Computed values

When the (0001) facet of hexagonal CuGeLa3S7 (No. 173) is calculated with r²SCAN (remark: may be polar), the specific surface energy is 0.77 J m-2.